Q: What does DFT (LDA) give for SrP3 (C2/m)?
A: The average volume per atom is 20.7 Å³ per atom.

Q: What does WC give for a tin dopant on an indium site (7-fold site) in Sr3Au2In7 (C2/m) (1 in 21) (remark: doubtful: it includes the strain energy of another functional's geometry)?
A: The ΔE_sub is -0.08 eV.